Calculations on La2TiIr4P3 in P-4m2 with r2SCAN meta-GGA yield a minimum Ir–P interatomic distance of 2.39 Å, a minimum Ti–Ir interatomic distance of 2.49 Å and a minimum La–P interatomic distance of 3.12 Å.
With r²SCAN+U, we obtain for the copper magnesium manganese oxide Cu3MgMn4O12 in #204 a minimum Mn–O interatomic distance of 1.89 Å, a minimum Cu–O interatomic distance of 1.94 Å and a minimum Mg–O interatomic distance of 2.50 Å.
Calculations on Ge1 In1 Na1 Te4 in #82 with r²SCAN+rVV10 yield a minimum Ge–Te interatomic distance of 2.59 Å, a minimum In–Te interatomic distance of 2.82 Å and a minimum Na–Te interatomic distance of 3.12 Å.
With r²SCAN+rVV10, we obtain for the gold fluoride AuF in #62 a minimum Au–F interatomic distance of 2.14 Å.
Calculations on ZrCo2Ni in P4/mmm with r2SCAN meta-GGA yield a shortest Co–Co distance of 2.60 Å and a minimum Zr–Ni interatomic distance of 2.60 Å.
Calculations on Br4 Cs2 O2 Os1 in #139 with r²SCAN+rVV10 yield a minimum Os–O interatomic distance of 1.73 Å, a minimum Os–Br interatomic distance of 2.56 Å and a minimum Cs–Br interatomic distance of 3.66 Å.
With r²SCAN+rVV10, we obtain for C20H28Ag2N4O10S2 in #2 a minimum Ag–N interatomic distance of 2.27 Å.
Calculations on Ba1 Cu1 Se2 Te1 Y1 in #63 with r²SCAN+rVV10 yield a minimum Cu–Se interatomic distance of 2.46 Å, a minimum Cu–Te interatomic distance of 2.63 Å, a minimum Y–Se interatomic distance of 2.89 Å and a minimum Ba–Se interatomic distance of 3.29 Å.
Calculations on the cesium strontium neptunium oxide Cs2Sr2NpO6 in #12 with r²SCAN+U yield a minimum Np–O interatomic distance of 2.09 Å, a minimum Sr–O interatomic distance of 2.51 Å and a minimum Cs–O interatomic distance of 3.03 Å.
With r2SCAN meta-GGA, we obtain for the potassium barium gallium fluoride KBaGaF6 in #149 a minimum Ga–F interatomic distance of 1.91 Å, a minimum K–F interatomic distance of 2.54 Å and a minimum Ba–F interatomic distance of 2.63 Å.
With r2SCAN meta-GGA, we obtain for intermetallic LaIrAuSn2 in #129 a minimum Ir–Sn interatomic distance of 2.56 Å, a minimum Au–Sn interatomic distance of 2.77 Å and a minimum La–Sn interatomic distance of 3.50 Å.
With r2SCAN meta-GGA, we obtain for Zr2Ni5Rh in Pbam a shortest Ni–Ni distance of 2.61 Å, a minimum Zr–Ni interatomic distance of 2.62 Å and a minimum Zr–Rh interatomic distance of 2.66 Å.